PET-OMat-S (machine-learned potential) gives Co3Pd5 [P4/mmm] (-3% (001) biaxial strain) a volume per atom of 13.4 Å³/atom. PBEsol gives Nb6InGa [Pm-3] (uniaxial strain ε = -1.2% along [111]) a volume per atom of 17.4 Å³/atom. PBEsol gives Mg2ZrTiO6 [R3] (+1% (11-20) biaxial strain) a volume per atom of 10.9 Å³/atom. PBEsol gives Hf2B3C [Imm2] (uniaxial strain ε = -1% along [010]) a volume per atom of 9.4 Å³/atom. r2SCAN predicts that Zn4AlGaO7 [P63/mmc] (+3% (0001) biaxial strain) has a volume per atom of 11.4 Å³/atom. MACE-MPA-0 (machine-learned potential) gives Pd5Si2 [C2/c] a volume per atom of 15.0 Å³/atom. PBEsol gives Cr4ZrSe8 [P-3m1] (+1.5% (0001) biaxial strain) a volume per atom of 19.8 Å³/atom. PET-OMAD-S (machine-learned potential) gives Ti5Ru6 [Immm] a volume per atom of 14.7 Å³/atom.